Calculated properties

Calculations on free-standing 2H-MoS2 monolayer with Lu at the Mo site with HSE06 (remark: such values missed their lab check) yield a (+1/0) donor level above the valence band of -0.03 eV, a (+1/0) donor level below the conduction band of 2.25 eV, an absolute (+1/0) transition level (vacuum level = 0) of -6.40 eV, a (0/-1) acceptor level above the valence band of 1.02 eV, a (0/-1) acceptor level below the conduction band of 1.20 eV and an absolute (0/-1) transition level (vacuum level = 0) of -5.35 eV. With HSE06, we obtain for interstitial magnesium (Mg_i) in InAlP2 (No. 115) (remark: a lower state may be missing; the guest may have taken a host atom's site; this method missed its lab check) a (+2/0) transition level above the valence band of 1.96 eV and a (+2/0) transition level below the conduction band of 0.30 eV. Calculations on a complex of a scandium dopant on an aluminum site and a hafnium dopant on an aluminum site (Sc_Al–Hf_Al) in w-AlN (global-minimum configuration found for each charge state) with DD-r2SCAN (remark: its two charges lie on unlike sites or axes; not checked against measurements) yield a (0/-1) acceptor level above the valence band of 5.73 eV, a pressure coefficient of the (0/-1) charge transition level with respect to the valence band edge of 3 meV/GPa and a pressure dependence of the (0/-1) level depth below EC, d(EC − ET)/dP of 41 meV/GPa. Calculations on a silver dopant on a scandium site (Ag_Sc) in cubic Sc2O3 (No. 206) (lattice site of multiplicity 8 and Wyckoff letter a, bonded to 6 O, bond lengths averaging 2.12 Å) with DD-RSH-CAM (remark: less sure for a partly filled d or f shell; a charge may not be stable; the host's gap may be too wide) yield a (+2/+1) double donor level above the valence band of 1.52 eV, a (+2/+1) double donor level below the conduction band of 5.76 eV, a (+1/0) donor level above the valence band of 1.53 eV and a (+1/0) donor level below the conduction band of 5.75 eV. Calculations on a complex of an yttrium dopant on a zirconium site and a nitrogen dopant on an oxygen site (Y_Zr–N_O) in zircon (ZrSiO4) (global-minimum configuration found for each charge state) with r²SCAN (remark: the pair may not be bound; not checked against measurements) yield a (0/-1) acceptor level above the valence band of 1.22 eV, a pressure coefficient of the (0/-1) charge transition level with respect to the valence band edge of 2 meV/GPa and a pressure dependence of the (0/-1) level depth below EC, d(EC − ET)/dP of 26 meV/GPa. With r2SCAN with HSE06 band edges + a hydrogenic model with r2SCAN's band mass, we obtain for an iodine dopant on a sulfur site (I_S) in cubic CdS (No. 216) (remark: this method missed its lab check) a (+1/0) donor level above the valence band of 2.08 eV and a (+1/0) donor level below the conduction band of 0.03 eV. As measured, CdS (P63mc) has a defect level below the conduction band of 32.1 meV (for I, donor, S site) and a defect level below the conduction band of 0.03 eV (for I, donor, S site). Calculations on interstitial ruthenium (Ru_i) in GaAl3P4 (No. 215) (alloy with an ordered atomic arrangement) with DD-RSH-CAM (remark: a lower state may be missing; less sure for a partly filled d or f shell; a charge may not be stable; this method missed its lab check) yield a (0/-2) transition level above the valence band of 2.42 eV and a (0/-2) transition level below the conduction band of 0.04 eV. Calculations on Se on Si's site next to a vacancy of Si in diamond cubic Si (Fd-3m) (in its lowest form at each charge) with r²SCAN (remark: the spin is unsure; one charge would lose its carrier to a band) yield a (0/-1) acceptor level above the valence band of 0.83 eV, a pressure coefficient of the (0/-1) charge transition level with respect to the valence band edge of -27 meV/GPa and a pressure dependence of the (0/-1) level depth below EC, d(EC − ET)/dP of 9 meV/GPa. With HISS, we obtain for Mn on B's site in BN (F-43m) (net spin 1 μB at charge +1 and 2 μB at charge 0, in a metastable form at charge 0) (remark: a lower electronic state was found; this method missed its lab check) a (+1/0) donor level above the valence band of 2.43 eV and a (+1/0) donor level below the conduction band of 4.22 eV. With G0W0 from r2SCAN + r2SCAN relaxation energies, we obtain for an antimony dopant on a phosphorus site (Sb_P) in InAl3P4 (No. 215) (alloy with an ordered atomic arrangement) (remark: the host's gap may be too narrow; not converged with the cell's size; not checked against measurements) a (+1/0) donor level above the valence band of 0.09 eV. With rev-vdW-DF2, we obtain for OH on Se's site in free-standing monolayer SnSe (puckered) (remark: such values missed their lab check) a (+1/-1) transition level above the valence band of 0.73 eV, a (+1/-1) transition level below the conduction band of 0.28 eV and an absolute (+1/-1) transition level (vacuum level = 0) of -3.80 eV. With HISS, we obtain for a complex of interstitial hydrogen and sulfur at a substitutional site (H_i–S_C) in diamond (C) (total magnetic moment 1 μB for q = 0 and 0 μB for q = -1) (remark: this method missed its lab check) a (0/-1) acceptor level above the valence band of 5.90 eV and a (0/-1) acceptor level below the conduction band of 0.12 eV. With G0W0 from r2SCAN + r2SCAN relaxation energies, we obtain for an iridium dopant on a magnesium site (Ir_Mg) in rutile MgF2 (No. 136) (remark: spin-orbit coupling matters here, and is left out; less sure for a partly filled d or f shell; the host's gap may be too narrow; not converged with the cell's size; not checked against measurements) a (+1/0) donor level above the valence band of 7.09 eV. Calculations on interstitial Co in B-Ta2O5 (C2/c) with r2SCAN with HSE06 band edges (remark: a lower state may be missing; less sure for a partly filled d or f shell; the host's gap is unsure) yield a (+4/+3) transition level above the valence band of 0.90 eV, a (+4/+3) transition level below the conduction band of 3.84 eV, a (+3/+2) triple donor level above the valence band of 2.19 eV, a (+3/+2) triple donor level below the conduction band of 2.55 eV, a (+2/+1) double donor level above the valence band of 3.19 eV and a (+2/+1) double donor level below the conduction band of 1.55 eV. Calculations on an extra Ag atom in amorphous AlN (mean over cells' lowest sites) with DD-PBE0 on r2SCAN geometries (remark: not checked against measurements; a learned potential made the glass) yield a (+1/-1) transition level above the valence band of 2.74 eV. With DD-RSH-CAM, we obtain for a carbon dopant on an oxygen site (C_O) in bixbyite Dy2O3 (remark: an unsure finite-size correction; the host's gap may be too wide; 4f levels left out) a (+6/+4) transition level above the valence band of 2.43 eV and a (+6/+4) transition level below the conduction band of 4.29 eV. With DD-RSH-CAM, we obtain for a bromine dopant on an oxygen site (Br_O) in YAG (Y3Al5O12) (remark: a lower state may be missing; a charge may not be stable; the carriers may be the host's own; the host's gap may be too wide; this method missed its lab check) a (0/-1) acceptor level above the valence band of 7.32 eV and a (0/-1) acceptor level below the conduction band of 0.76 eV. With r²SCAN, we obtain for a palladium dopant on a zinc site (Pd_Zn) in wurtzite ZnO (No. 186) (global-minimum configuration found for each charge state) (remark: not checked against measurements) a (+1/0) donor level above the valence band of 0.53 eV, a pressure coefficient of the (+1/0) charge transition level with respect to the valence band edge of -13 meV/GPa and a pressure dependence of the (+1/0) level depth below EC, d(EC − ET)/dP of 23 meV/GPa. Calculations on a complex of interstitial fluorine and a carbon-on-silicon antisite defect (F_i–C_Si) in 4H-SiC (h configuration on the Si sublattice, M(q = +1) = 0 μ_B, M(q = 0) = 1 μ_B) with r²SCAN (remark: one charge is never the lowest (negative U); this method missed its lab check) yield a (+1/0) donor level above the valence band of 1.44 eV and a (+1/0) donor level below the conduction band of 1.16 eV. With G0W0 from r2SCAN + r2SCAN relaxation energies, we obtain for interstitial Ar in MgAl2O4 spinel (Fd-3m) (remark: a lower state may be missing; the carriers may be the host's own; the host's gap may be too narrow; the carriers probably lie mostly on the host's atoms; not converged with the cell's size; not checked against measurements) a (+2/+1) double donor level above the valence band of 3.24 eV. Calculations on a complex of interstitial hydrogen and a silicon-on-nitrogen antisite defect (H_i–Si_N) in β-Si3N4 (No. 176) (at the N site with 3 Si neighbors (average distance 1.74 Å), spin moment 1 μB in the +1 charge state and 0 μB in the 0 charge state) with HSE06 (remark: one charge is never the lowest (negative U)) yield a (+1/0) donor level above the valence band of 1.37 eV and a (+1/0) donor level below the conduction band of 4.40 eV. Calculations on a complex of a vacant oxygen site and a silicon dopant on a hafnium site (Va_O–Si_Hf) in HfZrO4 (No. 7) (at an O site coordinated by 2 Hf and 1 Zr (mean distance 2.11 Å), magnetic moment 0 μB in charge state +2 and 1 μB in charge state +1) with HSE06 (remark: one charge is never the lowest (negative U)) yield a (+2/+1) double donor level above the valence band of 4.21 eV and a (+2/+1) double donor level below the conduction band of 1.41 eV. Calculations on Hf on La's site next to N on O's site in hexagonal La2O3 (P-3m1) (in its lowest form at each charge) with DD-r2SCAN (remark: its two charges lie on unlike sites or axes; not checked against measurements) yield a (0/-1) acceptor level above the valence band of 5.42 eV, a pressure coefficient of the (0/-1) charge transition level with respect to the valence band edge of 3 meV/GPa and a pressure dependence of the (0/-1) level depth below EC, d(EC − ET)/dP of 0 meV/GPa. Calculations on an Nb atom dissolved interstitially in amorphous Si3N4 (mean of per-cell minimum-energy sites) with PBEsol on r2SCAN geometries (remark: not checked against measurements; a learned potential made the glass; the guest binds to a flaw of the glass in some cells; this method may prefer other sites; inside a band) yield a (+4/+3) transition level above the valence band of -0.25 eV.